r2SCAN+rVV10 gives wurtzite-structure ZnS with 25% of its cation sites occupied by Mg (fully relaxed, one Zn36Mg12S48 SQS, uniform switching through the layered hexagonal (P6_3/mmc) structure) a volume per cation site (at the transition state) of 39.55 Å³, a c/a ratio (at the transition state) of 1.398 and a calculated band gap (at the transition state) of 2.1 eV.